Within rev-vdW-DF2, Pd<sub>7</sub>SnTe<sub>8</sub> (space group P2/m, monoclinic) (middle impurity pair) is found to have a density of electronic states g(E) within roughly 0.4 eV on either side of the Fermi level of 0.543 states/eV per atom.